DFT results

Q: What does r2SCAN give for the Σ73 (981)[-111] symmetric tilt grain boundary in fcc Al (remark: a lower structure may exist; may depend on the cell's size)?
A: The shortest Al–Al interatomic distance is 2.57 angstrom.

Task: estimate the r2SCAN result for the Σ41 (443)[1-10] symmetric tilt grain boundary in CsCl-type RuAl.
Answer: shortest Al–Al interatomic distance 2.54 angstrom, minimum Al–Ru separation 2.36 angstrom and shortest Ru–Ru interatomic distance 2.29 angstrom